GGA-PBEsol gives ordered SrLuCuSe1.5S1.5 [Cm] a volume of 21.6 Å³ per atom.
r2SCAN+D3(BJ) gives ZrVS4 [P2/m] a volume of 20.0 Å³ per atom.